Simulation summary

LDA predicts that a two-dimensional crystal of titanium tin platinum sulfide TiSnPtS6 in R3 (3 layers) has an average electron effective mass of 0.91 m₀.

r2SCAN gives an In_{Ge} center in Be2Ge2PAs3 in C2 (25% In) a theoretical widest gap in the density of states around EF of 0.558 eV and a theoretical energy separation between the highest filled and lowest empty states of 0.000 eV.

TM predicts that an Al_{Si} center (site 10 of 10) in tin silicide Sn2Si5 in P1 (1 in 20) (remark: doubtful: it includes the strain energy of another functional's geometry) has a ΔE_sub of 0.4 eV.

PBEsol gives a neutral Nb vacancy (site 3 of 3) in Nb5TiC6 in C2/m (36-atom cell) a density of states within about 0.4 eV of the Fermi energy of 0.306 states/eV per atom.

MS-PBEl gives a Bi_{Si} center (site 4 of 5) in Si5C7 in Pmm2 (1 in 20) a density of states within about 0.4 eV of the Fermi energy of 0.133 states/eV per atom.

MS1 gives the (110) surface of TiNi4 in I4/m (7.9 Å film) a density of states within about 0.2 eV of the Fermi energy of 0.970 states/eV per atom.

WC gives Al2Ga2PSbAs2 in Pm an alloy formation enthalpy from the Pmm2 parent compounds Ga2Al2PAs3 and Ga2Al2PSb3 of 15.47 meV/atom.

sX-LDA predicts that the (010) surface of MgZn2S3 in Imm2 (11.6 Å film) (remark: doubtful: it includes the strain energy of another functional's geometry) has a surface energy per unit area of 0.6 J/m2.

PBEsol predicts that the (10-10) Zr4CN3 surface in P-3m1 (13.8 Å film) has an E_vac − EF of 3.2 eV.

r2SCAN predicts that a V_{Sc}^{0} center (13-fold site) in scandium selenide Sc3Se in P1 (32-atom cell) has a density of states within about 0.4 eV of the Fermi energy of 1.078 states/eV per atom.

r²SCAN+D3(BJ)-ATM+SOC gives the Ba-Ir-Ga compound BaIrGa2 in P63/mmc a mean atomic volume of 23 Å3/atom.

r²SCAN+SOC gives a V_{Sc}^{0} center (site 2 of 2) in yttrium scandium nitride YSc7N8 in Fm-3m (32-atom cell, from the pure elements) an energy of formation of 10.7 eV.

HSE06 predicts that Pd2AgAuSb8 in I4/mmm has a theoretical VBM–CBM gap of 0.0 eV.

r2SCAN predicts that a S_{P} center in Ni2PO5 in Fddd (1 in 4) has a ΔE_sub of 3.3 eV.

HSE06 gives Zn4SSe3 in P-4m2 a theoretical widest gap in the density of states around EF of 2.500 eV and a theoretical energy separation between the highest filled and lowest empty states of 2.500 eV.

HISS predicts that the (001) surface of LaZr2Sn in Cmcm (8.8 Å film) (remark: doubtful: it includes the strain energy of another functional's geometry) has a surface energy per unit area of 1.5 J/m2.

optB88-vdW predicts that a neutral Zn-on-Sb antisite in SrZn3Sb3 in R-3 (28-atom cell, from the pure elements) (remark: doubtful: it includes the strain energy of another functional's geometry) has an energy of formation of 0.9 eV.

PBEsol predicts that the Ca-Ni-Cu compound CaNi2Cu4 in I4/mmm has a C33 of 247.3 GPa, a C44 of 50.22 GPa, a Poisson's ratio νH in the Hill approximation of 0.323, a polycrystalline P-wave velocity of 5.166 km/s, a transverse sound velocity vt of the polycrystalline aggregate of 2.642 km/s and an elastic-constant Debye temperature TD of 374.1 K.

HSE06 gives the sodium lithium neptunium oxide Na2Li2NpO5 in Cm a largest local magnetic moment (spin contribution) of 0.975 μ_B.

HSE06 predicts that a Mn_{Al} center in fluorite-type Al2Pt in Fm-3m (1 in 16) has a density of states within about 0.4 eV of the Fermi energy of 0.335 states/eV per atom, a spin polarisation near the Fermi level of -0.37 %, a net magnetic moment of the simulation cell (spin only) of 4.399 μ_B and a largest local magnetic moment (spin contribution) of 4.358 μ_B.

PBEsol predicts that a Pt_{Cu} center in chalcostibite CuSbS2 (1 in 8) has a ΔE_sub of 1.0 eV.

HSE06 gives the (111) surface of Ni6Zn2N in Fm-3m (4.2 Å film) an E_vac − EF of 5.2 eV.

r2SCAN gives Mg substituting for Cu in TlCuHfSe3 in Cmcm (1 in 6) an a of 3.855 Å, a lattice constant b of 14.73 Å, a cell length c of 10.23 Å, a ⟨d⟩ from the doped site to its 4 NNs of 2.487 Å and a change in average atomic volume of 1.312 %.

r²SCAN+D3(BJ) gives the (11-20) facet of Mg-Y-Pd-Al compound Mg2YPd4Al in R-3m (6.8 Å film) an E_vac − EF of 3.9 eV.